At the r2SCAN+rVV10//rev-vdW-DF2 level, the reaction Rh(EtCp)(cod)* + O* → Rh(EtCp)* + cyclo[CH(O)CH2CH2CHCHCH2CH2CH]* on Rh(111) (cod: 1,5-cyclooctadiene) (remark: this method puts whole depositions too far uphill; the slab's lower magnetic state isn't used) shows a ΔE_rxn (species adsorbed separately) of -0.99 eV.
At the CCSD(T)//ωB97X-D3(BJ) level, the appearance of Cl⁺ from gaseous WCl2Br under electron impact (co-products: WClBr + 2 e⁻) (remark: not checked against measurements; a ground state's spin is unsure) shows a thermochemical reaction threshold ΔE(0 K) of 17.27 eV.
At the LAK + Landauer transport level, the Σ41 (443)[1-10] symmetric tilt grain boundary in CsCl-type NiAl (remark: the same calculation in r2SCAN missed its lab check on pure metals' clean boundaries) shows an ASR (area-specific resistance) of 0.785 fΩ m², a mean electron reflection probability of 45.7 % and an area-normalised Landauer conductance, G/A of 0.5822 ×10¹⁵ S/m².
According to harmonic transition-state theory on optB88-vdW//rev-vdW-DF2, the surface reaction CH3CHCH3(ads) → CH3CCH3(ads) + H(ads) on C49-TiSi2(021) with Si termination (lattice parameters a < c < b) (remark: the same calculation in rev-vdW-DF2 missed its lab check on barriers; the saddle has no imaginary mode on a rigid slab) has a lg(k_fwd/s⁻¹) at 200 °C of 2.6, a lg(k_fwd/s⁻¹) at 300 °C of 4.3, a lg(k_fwd/s⁻¹) at 400 °C of 5.5 and a log10 of the reverse rate constant in s⁻¹ at 300 °C, per site at unit coverages of 8.9.